r2SCAN+rVV10 gives the reaction C-C + HBr → C-Br + H-C of one molecule with one C-C bond in hydrogenated amorphous carbon (a-C:H) with 36% H (modelled as C96H54) (at one 1.58 Å bond picked for a low transition state, with the attacked C bonded to 4 C, and the leaving C to 1 H and 2 C at angles of 110° and 125° to the bond, before the molecule comes) (remark: the glass is a bond-switching model) an atoms-in-molecules (AIM) charge on the C undergoing attack of -0.02 e and a partial charge (Bader) on the leaving C of -0.10 e.